MACE-MPA-0 (machine-learned potential) run on B2 Ta3 (P4/mbm), +1.5% strain along the [100] axis, no transverse cell relaxation finished: strain energy = 4.729 meV atom⁻¹, σ (uniaxial, tension positive) = 7.789 GPa
DFT-LDA run on C1 Ge4 Si7 (P3m1), (0001)-plane biaxial strain: -1.5% finished: strain energy = 5.581 meV atom⁻¹, mean biaxial stress (tension positive) = -3.199 GPa
r2SCAN meta-GGA run on Ag1 Al1 F6 (R-3), -2% [0001] uniaxial strain finished: strain energy = 1.217 meV atom⁻¹, σ (uniaxial, tension positive) = -1.338 GPa
GGA-PBEsol run on Ga2SnTe (I-42d), +3% uniaxial strain along [100] finished: strain energy = 3.450 meV atom⁻¹, σ (uniaxial, tension positive) = 1.327 GPa
MACE-MPA-0 (machine-learned potential) run on K1 La1 O6 Sn2 (P4/mmm), -2.4% [100] uniaxial strain finished: strain energy = 6.171 meV atom⁻¹, σ (uniaxial, tension positive) = -6.111 GPa
PET-OMat-S (machine-learned potential) run on InGeP (P3m1), -1.5% biaxial strain in the (0001) plane finished: strain energy = 4.741 meV atom⁻¹, mean biaxial stress (tension positive) = -2.009 GPa
GGA-PBEsol run on Al1 In2 N3 (P3m1), +1.5% [0001] uniaxial strain finished: strain energy = 2.209 meV atom⁻¹, σ (uniaxial, tension positive) = 3.685 GPa
vdW-DF3-opt2 run on Ge2 O6 Pb1 Sr1 (Fm-3m), +1.5% strain along the [111] axis, no transverse cell relaxation finished: strain energy = 2.649 meV atom⁻¹, σ (uniaxial, tension positive) = 5.176 GPa
PET-OMat-S (machine-learned potential) run on Al2 Ga1 O6 Sc1 (P-3m1), +3% [0001] uniaxial strain finished: strain energy = 7.412 meV atom⁻¹, σ (uniaxial, tension positive) = 7.582 GPa
OFR2 run on hexagonal close-packed Al, +1.6% [0001] uniaxial strain (remark: doubtful: the k-mesh, or the interpolation on it, may be too coarse) finished: strain energy = 2.732 meV atom⁻¹, σ (uniaxial, tension positive) = 2.564 GPa
PET-OMat-S (machine-learned potential) run on Si2GeSn (P2/m), +1.5% biaxial strain in the (010) plane, other dimensions held finished: strain energy = 5.003 meV atom⁻¹, mean biaxial stress (tension positive) = 2.069 GPa
SevenNet-l3i5 (machine-learned potential) run on Cu1 Sn1 Zr6 (Pm-3), +1% [111] uniaxial strain finished: strain energy = 0.292 meV atom⁻¹, σ (uniaxial, tension positive) = 0.436 GPa